First-principles data

According to transition-state theory on HSE06-D3(BJ)//r2SCAN+rVV10, the reaction O-H* + HfCl4 → O-HfCl3* + HCl at a full inhibitor layer of bis(dimethylamino)dimethylsilane (bound by SiMe2(NMe2)2 + H* → SiC4H12N* + C2H7N; 1.8 per nm²) on amorphous Al2O3 with 7.2 OH per nm² (1.11 nm² cell, gas at 10 Pa) (remark: not checked against measurements; a lower path may exist; from a constrained structure, not a true saddle; one patch of a glass that a learned potential made; the separated products may be too high; the slab has a lower form; the top may be a constrained point on the way into the layer; with estimated vibrations) has a log10 of the net rate per site in s⁻¹, ignoring competing reactions (150 °C) of 0.1, a log10 of the net rate per site in s⁻¹, ignoring competing reactions (250 °C) of 2.5 and a log10 of the net rate per site in s⁻¹, ignoring competing reactions (350 °C) of 2.3.

According to transition-state theory on rev-vdW-DF2//r2SCAN+rVV10, the reaction C4H10O3P* + H* → BuPO3H2 at a full inhibitor layer of butylphosphonic acid (bound by BuPO3H2 + OH* → PC4H10O3* + H2O; 3.3 per nm²) on amorphous HfO$_2$ with 6.7×10¹⁴ OH/cm² (A = 1.19 nm² per cell) (remark: r2SCAN+rVV10 missed its lab check on layers' densities and losses; an unconfirmed saddle; one patch of a glass that a learned potential made; other bonds change too; the loss may only thin the layer; with estimated vibrations) has a log10 of the net rate per site in s⁻¹, ignoring competing reactions (150 °C) of -20.0, a log10 of the net rate per site in s⁻¹, ignoring competing reactions (250 °C) of -12.1, a log10 of the net rate per site in s⁻¹, ignoring competing reactions (350 °C) of -6.8 and a log10 of the net rate per site in s⁻¹, ignoring competing reactions (450 °C) of -2.9.

According to transition-state theory on optB88-vdW//r2SCAN+rVV10, the reaction O-[C3H9Si]* + Ru(EtCp)(NC4H4) → O-Ru(NC4H4)* + [C3H9Si]EtCp (Ru(EtCp)(NC4H4) = (ethylcyclopentadienyl)(pyrrolyl)ruthenium) at a full inhibitor layer of (dimethylamino)trimethylsilane (bound by SiMe3(NMe2) + H* → SiC3H9* + C2H7N; 0.7 per nm²) on methylated amorphous SiO$_2$ with 2.8 × 10¹⁴ Si-CH$_3$/cm² and 1.4 × 10¹⁴ OH/cm² (SiOCH model) (A = 1.45 nm², P = 10 Pa) (remark: not checked against measurements; a higher saddle may lie on the way; from a constrained structure, not a true saddle; one patch of a glass that a learned potential made; the slab may have a lower form; with estimated vibrations) has a log10 of the net rate per site in s⁻¹, ignoring competing reactions (150 °C) of -45.0, a log10 of the net rate per site in s⁻¹, ignoring competing reactions (250 °C) of -36.8 and a log10 of the net rate per site in s⁻¹, ignoring competing reactions (350 °C) of -31.2.

At the transition-state theory on HSE06-D3(BJ)//r2SCAN+rVV10 level, the reaction O-H* + Hf(NEtMe)4 → O-Hf(NEtMe)3* + HNEtMe (Hf(NEtMe)4 = tetrakis(ethylmethylamido)hafnium) on amorphous Ta2O5 with 4.7 OH per nm² (1.27 nm² cell, gas at 10 Pa) (remark: r2SCAN+rVV10 missed its lab check on sticking probabilities; an upper limit; crowded by its periodic images; no saddle was found; one patch of a glass that a learned potential made; the slab has a lower form) shows a log10 of the net rate per site in s⁻¹, ignoring competing reactions (150 °C) of 4.1, a log10 of the net rate per site in s⁻¹, ignoring competing reactions (250 °C) of 4.1, a log10 of the net rate per site in s⁻¹, ignoring competing reactions (350 °C) of 4.0 and a log10 of the net rate per site in s⁻¹, ignoring competing reactions (450 °C) of 4.0.

According to transition-state theory on rev-vdW-DF2//r2SCAN+rVV10, the reaction MoCl5 → MoCl4* + Cl* at a full inhibitor layer of pyridine (bound by pyridine → pyridine*; 2.5 per nm²), less one molecule per cell, on bare ruthenium(0001) (A = 1.57 nm², P = 10 Pa) (remark: not checked against measurements; the product can fall back, so it assumes a further step that takes 1 s; with estimated vibrations) has a log10 of the net rate per site in s⁻¹, ignoring competing reactions (250 °C) of 2.9, a log10 of the net rate per site in s⁻¹, ignoring competing reactions (400 °C) of 2.4 and a log10 of the net rate per site in s⁻¹, ignoring competing reactions (550 °C) of 2.1.

According to transition-state theory on rev-vdW-DF2//r2SCAN+rVV10, the reaction Ru(EtCp)2 → Ru(EtCp)* + EtCp* (Ru(EtCp)2 = bis(ethylcyclopentadienyl)ruthenium) at a full inhibitor layer of 3-hexyne (bound by hexyne → C6H9* + ½ H2; 3.3 per nm²) on bare Mo(110) (1.54 nm² cell, gas at 10 Pa) (remark: not checked against measurements; from a constrained structure, not a true saddle; the final products' energy is unknown; the inhibitors move aside, over an unknown barrier; with estimated vibrations) has a log10 of the net rate per site in s⁻¹, ignoring competing reactions (150 °C) of -66.5, a log10 of the net rate per site in s⁻¹, ignoring competing reactions (250 °C) of -54.1 and a log10 of the net rate per site in s⁻¹, ignoring competing reactions (350 °C) of -45.6.

According to transition-state theory on rev-vdW-DF2//r2SCAN+rVV10, the reaction Ru(dmbd)(CO)3 → Ru(CO)3* + dmbd* (Ru(dmbd)(CO)3 = tricarbonyl(2,3-dimethylbutadiene)ruthenium) on clean TiN(100) (A = 1.16 nm², P = 10 Pa) (remark: this method missed its lab check on sticking probabilities; crowded by its periodic images; from a constrained structure, not a true saddle; with estimated vibrations) has a log10 of the net rate per site in s⁻¹, ignoring competing reactions (150 °C) of 2.3, a log10 of the net rate per site in s⁻¹, ignoring competing reactions (250 °C) of 1.2, a log10 of the net rate per site in s⁻¹, ignoring competing reactions (350 °C) of 0.5 and a log10 of the net rate per site in s⁻¹, ignoring competing reactions (450 °C) of -0.1.

At the transition-state theory on optB88-vdW//r2SCAN+rVV10 level, the reaction [C2H5O]* + Hf(NMe2)4 → NMe2* + [C2H5O]Hf(NMe2)3 (Hf(NMe2)4 = tetrakis(dimethylamido)hafnium) at a full inhibitor layer of ethanol (bound by EtOH → C2H5O* + ½ H2; 6.7 per nm²), less one molecule per cell, on bare tungsten(110) (A = 1.48 nm², P = 10 Pa) (remark: not checked against measurements; from a constrained structure, not a true saddle; its electronic state is in doubt; the final products' energy is unknown; the reference layer relaxed to a lower form; with estimated vibrations) shows a log10 of the net rate per site in s⁻¹, ignoring competing reactions (150 °C) of -40.2, a log10 of the net rate per site in s⁻¹, ignoring competing reactions (250 °C) of -33.9 and a log10 of the net rate per site in s⁻¹, ignoring competing reactions (350 °C) of -29.5.

According to transition-state theory on optB88-vdW//r2SCAN+rVV10, the reaction Ru(EtCp)2 → C14H17Ru* + H* (by C-H scission, and then H2O leaves to the gas; Ru(EtCp)2 = bis(ethylcyclopentadienyl)ruthenium) at a full inhibitor layer of (dimethylamino)trimethylsilane (bound by SiMe3(NMe2) + H* → SiC3H9* + C2H7N; 2.8 per nm²), less one molecule per cell, on Cu$_2$O(100) with a bridging OH density of 5.6 nm⁻², as a model of the native oxide on Cu (A = 1.43 nm², P = 10 Pa) (remark: not checked against measurements; from a constrained structure, not a true saddle; the highest top is that of the by-product's leaving; the true top may be higher; with estimated vibrations) has a log10 of the net rate per site in s⁻¹, ignoring competing reactions (150 °C) of -9.5, a log10 of the net rate per site in s⁻¹, ignoring competing reactions (250 °C) of -8.0 and a log10 of the net rate per site in s⁻¹, ignoring competing reactions (350 °C) of -6.9.

At the transition-state theory on HSE06-D3(BJ)//r2SCAN+rVV10 level, the reaction N-H* + Hf(OiPr)4 → N-Hf(OiPr)3* + iPrOH (Hf(OiPr)4 = tetraisopropoxohafnium) at a full inhibitor layer of acetylacetone (enol) (bound by Hacac + NH2* → C5H7O2* + NH3; 3.4 per nm²) on amorphous Si$_3$N$_4$ surface with 4.3 NH$_2$ nm⁻² and 4.3 NH nm⁻² (A = 1.16 nm², P = 10 Pa) (remark: not checked against measurements; crowded by its periodic images; from a constrained structure, not a true saddle; its edge-sharing tetrahedra may be unusually reactive; one patch of a glass that a learned potential made; the final products' energy is unknown; the slab has a lower form; with estimated vibrations) shows a log10 of the net rate per site in s⁻¹, ignoring competing reactions (150 °C) of -59.2, a log10 of the net rate per site in s⁻¹, ignoring competing reactions (250 °C) of -49.1 and a log10 of the net rate per site in s⁻¹, ignoring competing reactions (350 °C) of -42.2.

At the transition-state theory on r2SCAN+rVV10 level, the reaction MoF6 → MoF5* + F* on bare copper(111) (A = 0.88 nm², P = 10 Pa) (remark: this method missed its lab check on sticking probabilities; the product can fall back, so it assumes a further step that takes 1 s) shows a log10 of the net rate per site in s⁻¹, ignoring competing reactions (150 °C) of -7.7, a log10 of the net rate per site in s⁻¹, ignoring competing reactions (250 °C) of -6.2, a log10 of the net rate per site in s⁻¹, ignoring competing reactions (350 °C) of -5.3 and a log10 of the net rate per site in s⁻¹, ignoring competing reactions (450 °C) of -5.6.

According to transition-state theory on r2SCAN+rVV10, the reaction C2H5O* + H* → EtOH at a full inhibitor layer of ethanol (bound by EtOH + OH* → C2H5O* + H2O; 3.4 per nm²) on model native oxide of W: a-WO$_3$, 4.1 OH nm⁻² (A = 1.46 nm² per cell) (remark: this method missed its lab check on layers' densities and losses; may be too low, as electrons probably enter the slab's coarsely sampled conduction band; one patch of a glass that a learned potential made; the loss may only thin the layer) has a log10 of the net rate per site in s⁻¹, ignoring competing reactions (150 °C) of -6.0, a log10 of the net rate per site in s⁻¹, ignoring competing reactions (250 °C) of -1.3, a log10 of the net rate per site in s⁻¹, ignoring competing reactions (350 °C) of 1.8 and a log10 of the net rate per site in s⁻¹, ignoring competing reactions (450 °C) of 4.1.

According to transition-state theory on r2SCAN+rVV10, the reaction Si-H* + Ru(dmbd)(CO)3 → Si-Ru(CO)3(dmbd·H)* (Ru(dmbd)(CO)3 = tricarbonyl(2,3-dimethylbutadiene)ruthenium) on H-capped silicon (100)-(2×1) surface, one H on each atom of the dimers (A = 1.18 nm², P = 10 Pa) (remark: this method missed its lab check on sticking probabilities; the product can fall back, so it assumes a further step that takes 1 s; the saddle may be that of another motion) has a log10 of the net rate per site in s⁻¹, ignoring competing reactions (150 °C) of -13.0, a log10 of the net rate per site in s⁻¹, ignoring competing reactions (250 °C) of -12.2, a log10 of the net rate per site in s⁻¹, ignoring competing reactions (350 °C) of -12.4 and a log10 of the net rate per site in s⁻¹, ignoring competing reactions (450 °C) of -12.6.